According to rev-vdW-DF2, the reaction Mo(NH)F2* → MoF2* + NH* on Mo/N-terminated β-Mo2N(001) has a transition-state Mo–N bond length for the bond being broken of 2.76 Å, a magnitude of the TS imaginary frequency with the slab atoms held fixed of 192 cm⁻¹, a net Bader charge of the adsorbate at the transition state of -0.99 e and a ΔE_ZPE‡ for the forward reaction of -0.06 eV.
At the rev-vdW-DF2 level, the reaction Mo((CH3)3CN)2(N(CH3)2)2* → Mo((CH3)3CN)(N(CH3)2)2* + (CH3)3CN* on Mo(110) precovered with 24.0 B per nm² (simulation cell of 1.75 nm² in the surface plane) (remark: the saddle has no imaginary mode on a rigid slab; the surface itself rearranges; the search may have missed a lower arrangement of the layer; DFT didn't follow the whole path) shows a transition-state Mo–N bond length for the bond being broken of 3.68 Å and a net Bader charge of the adsorbate at the transition state of -1.20 e.